First-principles data

[GGA-PBE] ordered Sn0.5Ge0.5 in P4/nmm, #129, arsenic dopant on a germanium site, 1 in every 16 substituted (remark: doubtful): ΔE_sub = -0.12 eV